* CO (Fm-3m): MACE-MPA-0 (machine-learned potential) (remark: doubtful: it includes the strain energy of another functional's geometry) energy relative to the P213 phase 2701 meV per atom
* intermetallic RhSn (Pm-3m, no. 221): WC (remark: doubtful: it includes the strain energy of another functional's geometry) energy relative to the P213 phase 144.5 meV per atom
* nickel germanide (NiGe) (F-43m, no. 216): MACE-MPA-0 (machine-learned potential) energy relative to the P213 phase 480.1 meV per atom
* ruthenium germanide RuGe (P63/mmc, no. 194), wurtzite input cell: DFT (r2SCAN) energy relative to the P213 phase 506.1 meV per atom